[r²SCAN] N occupying the oxygen site in underdense a-InGaZnO4 (ρ = 5.53 g cm⁻³), charge -1, as a nitride ion, with N bonded to In at 2.10 Å, In at 2.13 Å, In at 2.15 Å, In at 2.22 Å (remark: a learned potential made the glass): highest local vibrational mode frequency of the defect (harmonic, frozen host) = 636 cm^-1, QTAIM charge of that N atom = -1.52 e